Computed values

We ran rev-vdW-DF2 on NH2NH adsorbed on Mo(110) precovered with 2.7 CH2CHCH2 per nm² (1.12 nm² cell) (remark: this method missed its lab check on clean surfaces) and found that its formation energy (against NH3(g) and H2(g)) is 0.05 eV and its change in adsorption energy from the clean surface (positive if weaker) is 0.43 eV.